- gaseous Zr(NCO)4, name: tetrakis(isocyanato)zirconium: G0W0@ωB97X-D3(BJ)//ωB97X-D3(BJ) (remark: not checked against measurements) E_B of occupied level 7 (numbered from the HOMO, degenerate levels grouped) 18.0 eV, E_B of occupied level 8 (numbered from the HOMO, degenerate levels grouped) 28.8 eV, E_B of occupied level 9 (numbered from the HOMO, degenerate levels grouped) 34.3 eV, E_B of occupied level 10 (numbered from the HOMO, degenerate levels grouped) 38.8 eV
- gaseous MoFCl4, name: tetrachlorofluoromolybdenum: G0W0@ωB97X-D3(BJ)//ωB97X-D3(BJ) (remark: not checked against measurements) E_B of occupied level 7 (numbered from the HOMO, degenerate levels grouped) 12.8 eV, E_B of occupied level 8 (numbered from the HOMO, degenerate levels grouped) 13.7 eV, E_B of occupied level 9 (numbered from the HOMO, degenerate levels grouped) 14.0 eV, E_B of occupied level 10 (numbered from the HOMO, degenerate levels grouped) 14.4 eV, E_B of occupied level 11 (numbered from the HOMO, degenerate levels grouped) 14.5 eV, E_B of occupied level 12 (numbered from the HOMO, degenerate levels grouped) 14.7 eV
- gaseous Cu(acac)(NCMe), name: (acetonitrile)(acetylacetonato)copper: G0W0@ωB97X-D3(BJ)//ωB97X-D3(BJ) (remark: not checked against measurements) E_B of occupied level 7 (numbered from the HOMO, degenerate levels grouped) 11.5 eV, E_B of occupied level 8 (numbered from the HOMO, degenerate levels grouped) 12.2 eV, E_B of occupied level 9 (numbered from the HOMO, degenerate levels grouped) 12.9 eV, E_B of occupied level 10 (numbered from the HOMO, degenerate levels grouped) 13.0 eV, E_B of occupied level 11 (numbered from the HOMO, degenerate levels grouped) 13.6 eV, E_B of occupied level 12 (numbered from the HOMO, degenerate levels grouped) 13.6 eV
- gaseous Si(NMe2), name: (dimethylamido)silicon: G0W0@ωB97X-D3(BJ)//ωB97X-D3(BJ) (remark: not checked against measurements) E_B of occupied level 7 (numbered from the HOMO, degenerate levels grouped) 14.3 eV, E_B of occupied level 8 (numbered from the HOMO, degenerate levels grouped) 15.7 eV, E_B of occupied level 9 (numbered from the HOMO, degenerate levels grouped) 16.0 eV, E_B of occupied level 10 (numbered from the HOMO, degenerate levels grouped) 17.0 eV, E_B of occupied level 11 (numbered from the HOMO, degenerate levels grouped) 17.2 eV, E_B of occupied level 12 (numbered from the HOMO, degenerate levels grouped) 21.0 eV
- gaseous AlF(NH2), name: amidofluoroaluminium: G0W0@ωB97X-D3(BJ)//ωB97X-D3(BJ) (remark: not checked against measurements) E_B of occupied level 7 (numbered from the HOMO, degenerate levels grouped) 16.3 eV, E_B of occupied level 8 (numbered from the HOMO, degenerate levels grouped) 16.8 eV, E_B of occupied level 9 (numbered from the HOMO, degenerate levels grouped) 26.5 eV, E_B of occupied level 10 (numbered from the HOMO, degenerate levels grouped) 35.6 eV
- gaseous ScCp2, name: bis(cyclopentadienyl)scandium: G0W0@ωB97X-D3(BJ)//ωB97X-D3(BJ) (remark: not checked against measurements) E_B of occupied level 7 (numbered from the HOMO, degenerate levels grouped) 13.5 eV, E_B of occupied level 8 (numbered from the HOMO, degenerate levels grouped) 17.2 eV, E_B of occupied level 9 (numbered from the HOMO, degenerate levels grouped) 17.7 eV, E_B of occupied level 10 (numbered from the HOMO, degenerate levels grouped) 22.2 eV, E_B of occupied level 11 (numbered from the HOMO, degenerate levels grouped) 26.5 eV, E_B of occupied level 12 (numbered from the HOMO, degenerate levels grouped) 35.5 eV
- gaseous RhCl3, name: rhodium trichloride: G0W0@ωB97X-D3(BJ)//ωB97X-D3(BJ) (remark: not checked against measurements; a ground state's spin is unsure) E_B of occupied level 7 (numbered from the HOMO, degenerate levels grouped) 14.3 eV, E_B of occupied level 8 (numbered from the HOMO, degenerate levels grouped) 25.1 eV, E_B of occupied level 9 (numbered from the HOMO, degenerate levels grouped) 25.3 eV
- gaseous AsF4, name: arsenic tetrafluoride: G0W0@ωB97X-D3(BJ)//ωB97X-D3(BJ) (remark: not checked against measurements) E_B of occupied level 7 (numbered from the HOMO, degenerate levels grouped) 18.8 eV, E_B of occupied level 8 (numbered from the HOMO, degenerate levels grouped) 19.2 eV, E_B of occupied level 9 (numbered from the HOMO, degenerate levels grouped) 22.6 eV, E_B of occupied level 10 (numbered from the HOMO, degenerate levels grouped) 23.1 eV, E_B of occupied level 11 (numbered from the HOMO, degenerate levels grouped) 37.1 eV, E_B of occupied level 12 (numbered from the HOMO, degenerate levels grouped) 38.0 eV
- gaseous SiOCl(OH), name: chloro(hydroxo)oxosilicon: G0W0@ωB97X-D3(BJ)//ωB97X-D3(BJ) E_B of occupied level 7 (numbered from the HOMO, degenerate levels grouped) 16.3 eV
- gaseous GeFBr, name: bromofluorogermylene: G0W0@ωB97X-D3(BJ)//ωB97X-D3(BJ) (remark: not checked against measurements) E_B of occupied level 7 (numbered from the HOMO, degenerate levels grouped) 24.2 eV, E_B of occupied level 8 (numbered from the HOMO, degenerate levels grouped) 36.0 eV
- gaseous IrF3Cl, name: chlorotrifluoroiridium: G0W0@ωB97X-D3(BJ)//ωB97X-D3(BJ) (remark: not checked against measurements) E_B of occupied level 7 (numbered from the HOMO, degenerate levels grouped) 13.1 eV, E_B of occupied level 8 (numbered from the HOMO, degenerate levels grouped) 13.6 eV, E_B of occupied level 9 (numbered from the HOMO, degenerate levels grouped) 14.3 eV, E_B of occupied level 10 (numbered from the HOMO, degenerate levels grouped) 14.4 eV, E_B of occupied level 11 (numbered from the HOMO, degenerate levels grouped) 14.5 eV, E_B of occupied level 12 (numbered from the HOMO, degenerate levels grouped) 15.0 eV
- gaseous TiEtCl3, name: trichloro(ethyl)titanium: G0W0@ωB97X-D3(BJ)//ωB97X-D3(BJ) (remark: not checked against measurements) E_B of occupied level 7 (numbered from the HOMO, degenerate levels grouped) 13.2 eV, E_B of occupied level 8 (numbered from the HOMO, degenerate levels grouped) 13.5 eV, E_B of occupied level 9 (numbered from the HOMO, degenerate levels grouped) 13.9 eV, E_B of occupied level 10 (numbered from the HOMO, degenerate levels grouped) 15.2 eV, E_B of occupied level 11 (numbered from the HOMO, degenerate levels grouped) 16.0 eV, E_B of occupied level 12 (numbered from the HOMO, degenerate levels grouped) 20.7 eV
- gaseous HfCl(NH3), name: amminechlorohafnium: G0W0@ωB97X-D3(BJ)//ωB97X-D3(BJ) (remark: not checked against measurements) E_B of occupied level 7 (numbered from the HOMO, degenerate levels grouped) 19.1 eV, E_B of occupied level 8 (numbered from the HOMO, degenerate levels grouped) 23.3 eV, E_B of occupied level 9 (numbered from the HOMO, degenerate levels grouped) 30.1 eV, E_B of occupied level 10 (numbered from the HOMO, degenerate levels grouped) 39.4 eV
- gaseous Rh(C2H4)2, name: bis(ethylene)rhodium: G0W0@ωB97X-D3(BJ)//ωB97X-D3(BJ) (remark: not checked against measurements) E_B of occupied level 7 (numbered from the HOMO, degenerate levels grouped) 11.5 eV, E_B of occupied level 8 (numbered from the HOMO, degenerate levels grouped) 11.7 eV, E_B of occupied level 9 (numbered from the HOMO, degenerate levels grouped) 12.9 eV, E_B of occupied level 10 (numbered from the HOMO, degenerate levels grouped) 14.4 eV, E_B of occupied level 11 (numbered from the HOMO, degenerate levels grouped) 14.8 eV, E_B of occupied level 12 (numbered from the HOMO, degenerate levels grouped) 15.9 eV
- gaseous CuCl(CNMe), name: chloro(methyl isocyanide)copper: G0W0@ωB97X-D3(BJ)//ωB97X-D3(BJ) (remark: not checked against measurements) E_B of occupied level 7 (numbered from the HOMO, degenerate levels grouped) 15.7 eV, E_B of occupied level 8 (numbered from the HOMO, degenerate levels grouped) 17.7 eV, E_B of occupied level 9 (numbered from the HOMO, degenerate levels grouped) 19.8 eV, E_B of occupied level 10 (numbered from the HOMO, degenerate levels grouped) 22.4 eV, E_B of occupied level 11 (numbered from the HOMO, degenerate levels grouped) 26.3 eV, E_B of occupied level 12 (numbered from the HOMO, degenerate levels grouped) 31.4 eV
- gaseous NbBr3, name: niobium tribromide: G0W0@ωB97X-D3(BJ)//ωB97X-D3(BJ) (remark: not checked against measurements) E_B of occupied level 7 (numbered from the HOMO, degenerate levels grouped) 11.8 eV, E_B of occupied level 8 (numbered from the HOMO, degenerate levels grouped) 12.4 eV, E_B of occupied level 9 (numbered from the HOMO, degenerate levels grouped) 12.6 eV, E_B of occupied level 10 (numbered from the HOMO, degenerate levels grouped) 13.1 eV, E_B of occupied level 11 (numbered from the HOMO, degenerate levels grouped) 23.9 eV, E_B of occupied level 12 (numbered from the HOMO, degenerate levels grouped) 24.4 eV
- gaseous RuBr2(CO)4, name: dibromotetracarbonylruthenium: G0W0@ωB97X-D3(BJ)//ωB97X-D3(BJ) (remark: not checked against measurements) E_B of occupied level 7 (numbered from the HOMO, degenerate levels grouped) 11.7 eV, E_B of occupied level 8 (numbered from the HOMO, degenerate levels grouped) 11.8 eV, E_B of occupied level 9 (numbered from the HOMO, degenerate levels grouped) 15.7 eV, E_B of occupied level 10 (numbered from the HOMO, degenerate levels grouped) 17.1 eV, E_B of occupied level 11 (numbered from the HOMO, degenerate levels grouped) 17.5 eV, E_B of occupied level 12 (numbered from the HOMO, degenerate levels grouped) 17.8 eV
- gaseous SiMe(OMe), name: methoxo(methyl)silicon: G0W0@ωB97X-D3(BJ)//ωB97X-D3(BJ) E_B of occupied level 7 (numbered from the HOMO, degenerate levels grouped) 15.9 eV, E_B of occupied level 8 (numbered from the HOMO, degenerate levels grouped) 17.3 eV
- gaseous SiEtCl2, name: dichloro(ethyl)silicon: G0W0@ωB97X-D3(BJ)//ωB97X-D3(BJ) (remark: not checked against measurements) E_B of occupied level 7 (numbered from the HOMO, degenerate levels grouped) 13.2 eV, E_B of occupied level 8 (numbered from the HOMO, degenerate levels grouped) 13.8 eV, E_B of occupied level 9 (numbered from the HOMO, degenerate levels grouped) 14.1 eV, E_B of occupied level 10 (numbered from the HOMO, degenerate levels grouped) 15.1 eV, E_B of occupied level 11 (numbered from the HOMO, degenerate levels grouped) 16.0 eV, E_B of occupied level 12 (numbered from the HOMO, degenerate levels grouped) 16.8 eV
- gaseous SeS, name: selenium monosulfide: G0W0@ωB97X-D3(BJ)//ωB97X-D3(BJ) (remark: not checked against measurements) E_B of occupied level 7 (numbered from the HOMO, degenerate levels grouped) 20.0 eV, E_B of occupied level 8 (numbered from the HOMO, degenerate levels grouped) 24.1 eV, E_B of occupied level 9 (numbered from the HOMO, degenerate levels grouped) 24.8 eV
- gaseous MoCpF, name: (cyclopentadienyl)fluoromolybdenum: G0W0@ωB97X-D3(BJ)//ωB97X-D3(BJ) (remark: not checked against measurements) E_B of occupied level 7 (numbered from the HOMO, degenerate levels grouped) 13.5 eV, E_B of occupied level 8 (numbered from the HOMO, degenerate levels grouped) 13.6 eV, E_B of occupied level 9 (numbered from the HOMO, degenerate levels grouped) 13.6 eV, E_B of occupied level 10 (numbered from the HOMO, degenerate levels grouped) 13.8 eV, E_B of occupied level 11 (numbered from the HOMO, degenerate levels grouped) 14.5 eV, E_B of occupied level 12 (numbered from the HOMO, degenerate levels grouped) 14.5 eV
- gaseous Ge(NH2)4, name: tetraaminogermane: G0W0@ωB97X-D3(BJ)//ωB97X-D3(BJ) E_B of occupied level 7 (numbered from the HOMO, degenerate levels grouped) 16.6 eV, E_B of occupied level 8 (numbered from the HOMO, degenerate levels grouped) 17.9 eV
- gaseous Co(O2CH)2, name: bis(formato)cobalt: G0W0@ωB97X-D3(BJ)//ωB97X-D3(BJ) (remark: not checked against measurements) E_B of occupied level 7 (numbered from the HOMO, degenerate levels grouped) 12.2 eV, E_B of occupied level 8 (numbered from the HOMO, degenerate levels grouped) 12.3 eV, E_B of occupied level 9 (numbered from the HOMO, degenerate levels grouped) 12.6 eV, E_B of occupied level 10 (numbered from the HOMO, degenerate levels grouped) 12.7 eV, E_B of occupied level 11 (numbered from the HOMO, degenerate levels grouped) 13.4 eV, E_B of occupied level 12 (numbered from the HOMO, degenerate levels grouped) 13.9 eV
- gaseous BCl2(OSiMe3), name: dichloro(trimethylsiloxy)borane: G0W0@ωB97X-D3(BJ)//ωB97X-D3(BJ) E_B of occupied level 7 (numbered from the HOMO, degenerate levels grouped) 12.6 eV, E_B of occupied level 8 (numbered from the HOMO, degenerate levels grouped) 14.0 eV, E_B of occupied level 9 (numbered from the HOMO, degenerate levels grouped) 14.5 eV, E_B of occupied level 10 (numbered from the HOMO, degenerate levels grouped) 14.7 eV, E_B of occupied level 11 (numbered from the HOMO, degenerate levels grouped) 15.0 eV, E_B of occupied level 12 (numbered from the HOMO, degenerate levels grouped) 15.2 eV